Lu5NiPb3 [P63/mcm, No. 193], r2SCAN lattice parameters and atomic positions | PBEsol + Boltzmann transport with a constant mean free path (remark: the same calculation in r2SCAN missed its lab check) | Hall carrier concentration nH at 295 K (from the magnitude of the mean RH) 1.20 ×10²² cm⁻³ | Hall mobility per nanometre of carrier mean free path (T = 295 K) 2.34 cm²/Vs
monoclinic As2Se3 [P21/c], interstitial Cu, with the pure elements as reservoirs | hybrid DFT (HSE06) (remark: a lower state may be missing; not checked against measurements) | energy of defect formation with the Fermi level at the gap centre 0.11 eV | equilibrium charge state for a mid-gap Fermi level 1 e | formation energy in the +1 charge state with the Fermi level at the valence band maximum -0.92 eV | formation energy in the -1 charge state with the Fermi level at the valence band maximum 2.54 eV
adsorbate-free C54-TiSi2(001) with respect to amorphous SiO2 with 4.1 surface OH groups/nm², initial uptake of HfCl4 after the inhibitor (dimethylamino)trimethylsilane (100 Pa; a layer with a one-molecule gap in each cell wherever it stays), P_prec = 10 Pa | transition-state theory on optB88-vdW//r²SCAN+rVV10 (no better than guessing on published processes) (remark: r2SCAN+rVV10 missed its lab check on sticking probabilities; first steps on ideal surfaces, not a film's selectivity; one patch of a glass that a learned potential made; the slab has a lower form; this approach missed its lab check on selectivity; uptake on SiO2 may be too high; uptake on TiSi2(001) is rough) | log10(rate on TiSi2(001) / rate on SiO2) at 150 °C 0.4 | log10(rate on TiSi2(001) / rate on SiO2) at 250 °C 1.0
the aqueous equilibrium [Bi(C2H3N3)(H2O)7]³⁺ ⇌ [Bi(C2H3N3)(OH)(H2O)4]²⁺ + 2 H2O + H⁺, ligand, in any protonation state: 1,2,4-triazole | LC-ωPBE-D3(BJ)/SMD//B3LYP-D4 with no outer waters and a literature proton hydration energy (remark: the same calculation in ωB97M-V/SMD missed its lab check; the method's mean absolute error on like measurements is 4.1 log units) | pKa value at 25 °C -1.3
Ga2O3 (amorphous), Ga atom (bonded to 6 O; to 5 O without the defect; 3.89 Å from the defect) at an O vacancy holding one H (charge -1; as H on metal; the missing O was bonded to 3 Ga; nearest metals Ga at 1.7 Å, Ga at 1.9 Å, Ga at 2.3 Å, Ga at 3.4 Å and Ga at 3.6 Å) | HSE06 on r²SCAN geometries (remark: such values missed their lab check; a learned potential made the glass; metals trap two of the electrons, and in HSE06 such forms are almost never as stable as charge +1) | nuclear quadrupole coupling constant C_Q of ⁷¹Ga 6.4 MHz
oxygen vacancy near the interface between a HfO2/SiO2 stack and Si0.75Ge0.25(001) strained to the silicon lattice, 2.6 Å into the amorphous SiO2 from interface 1, the upper (001) face of Si0.75Ge0.25 against SiO2, total charge 0, reaction: among the atoms of Si-Si + H2, a step that breaks H-H and forms Hf-O, Si-H and Si-H | RPBE (remark: one path at one site in one model; the reactants have a lower arrangement; not checked against measurements) | energy of the initial state with respect to the neutral site plus free H2 0.57 eV
Zn/Zr co-substituted wurtzite AlN with cation-site fractions of 12.5% Zn and 12.5% Zr, fully relaxed, single Al36Zn6Zr6N48 SQS | r²SCAN+rVV10 | average Bader charge of Al 2.50 e | average Bader charge of Zr 2.30 e | average Bader charge of Zn 1.09 e | average Bader charge of N -2.29 e
(100) 180° domain wall in orthorhombic Pca21 ZrO2, with the tetragonal pattern reversed and the polar layers in register, strained across the polar axis by 0% along a and -1.5% along b | DFT (r2SCAN) (remark: not checked against measurements) | γDW 217.5 mJ/m² | domain-wall migration barrier for a one-step move of the whole wall, oxygen crossing the cation plane 26.7 mJ/m² | polarization jump across the wall, with O passing through the cation plane 133.5 μC/cm2
low-density non-crystalline InGaZnO4 (mass density 5.24 g/cm³), Zn atom (bonded to 4 O; 3.26 Å from the defect) at interstitial H (charge -1; as H on metal; nearest metals In at 1.7 Å, Ga at 2.7 Å, Zn at 3.0 Å, Zn at 3.3 Å and Ga at 3.5 Å) | HSE06 on r²SCAN geometries (remark: such values missed their lab check; a learned potential made the glass; usually not the lowest form at this charge) | ⁶⁷Zn C_Q 20.8 MHz
sinoite (disilicon dinitride oxide), vacancy-hydrogen pair (V_N–H_i), charge +1, spin 1/2, about C1 symmetry, nucleus: Si with 1 O at 1.66 Å and 3 N at 1.71 to 1.72 Å, 3.1 Å from the atom with the most spin | PBEsol on HSE06 geometries (remark: this charge is never the stable one; the isotropic part lacks core polarization) | isotropic hyperfine interaction with the ²⁹Si nucleus -16.5 MHz | b(²⁹Si) (A∥ = a + 2b) -1.42 MHz
dissociative attachment process e + CH2ClI → Cl⁻ + CH2I in the gas phase | B2GP-PLYP-D3(BJ)//ωB97X-D3(BJ) (remark: not checked against measurements) | thermochemical reaction threshold ΔE(0 K) -0.23 eV
isolated neutral Ni–Pd atom pair, lowest-lying state found, central collision (b = 0), energy in the centre-of-mass frame | scalar-relativistic PBE0 (remark: not checked against measurements) | minimum internuclear distance at a collision energy of 1000 eV 0.607 Å | minimum internuclear distance at a collision energy of 3000 eV 0.4353 Å
clean (110) facet of W, reaction MoOCl4 → MoOCl3* + Cl* at a full inhibitor layer of ethanol (bound by EtOH → C2H5O* + ½ H2; 6.7 per nm²), A = 1.48 nm², P = 10 Pa | transition-state theory on r²SCAN+rVV10 (remark: not checked against measurements; each molecule is taken to wait as the bound ion; from a constrained structure, not a true saddle; includes a rearrangement of the surface; the adsorbed precursor is ionized, so this holds only at about one per cell; the top may be a constrained point on the way into the layer; with estimated vibrations) | log10 of the net rate per site in s⁻¹ at 250 °C, for this reaction in the absence of competing ones -4.7 | log10 of the net rate per site in s⁻¹ at 400 °C, for this reaction in the absence of competing ones -1.0 | log10 of the net rate per site in s⁻¹ at 550 °C, for this reaction in the absence of competing ones 1.2
gaseous Ta(NtBu)(NEt2), name: (tert-butylimido)(diethylamido)tantalum | B2GP-PLYP-D3(BJ)//ωB97X-D3(BJ) (remark: not checked against measurements) | first vertical ionization energy 5.91 eV | adiabatic ionization energy (rearranged cation) 5.66 eV | vertical electron affinity (VEA) 0.24 eV | adiabatic electron affinity (EA_a) 0.49 eV | vertical detachment energy of the anion 0.96 eV
Y2RhSi3 [P63/mmc], r2SCAN structure | LAK + Boltzmann transport with a constant mean free path (remark: the same calculation in r2SCAN missed its lab check) | low-field Hall coefficient R0 for H ∥ a at T = 295 K 2.56 ×10⁻¹⁰ m³/C | ordinary Hall coefficient R0 in the low-field limit (T = 295 K, H ∥ c, negative for electrons) 20.2 ×10⁻¹⁰ m³/C | low-field ordinary Hall constant at 295 K, averaged over field directions (positive if hole-like) 8.44 ×10⁻¹⁰ m³/C
β-silicon carbide, oxygen-oxygen pair (O_C–O_C), most stable geometry for each charge state | hybrid DFT (HSE06) (remark: the pair may not be bound; not checked against measurements) | shift of the defect formation energy on -1.5% hydrostatic volume change, q = +4, Fermi level pinned at the valence band maximum -11 meV | shift of the defect formation energy on +1.5% hydrostatic volume change, q = +4, Fermi level pinned at the valence band maximum 2 meV | E_f(ε) − E_f(0) for charge state q = +4 with EF at the VBM, biaxial strain ε = -2% in the (001) plane, most favorable orientation 266 meV | E_f(ε) − E_f(0) for charge state q = +4 with EF at the VBM, biaxial strain ε = +2% in the (001) plane, most favorable orientation 534 meV | E_form(ε = -1%) − E_form(ε = 0), uniaxial σ ∥ [110], q = +4, EF = EV, lowest-energy orientation 249 meV | E_form(ε = +1%) − E_form(ε = 0), uniaxial σ ∥ [110], q = +4, EF = EV, lowest-energy orientation 116 meV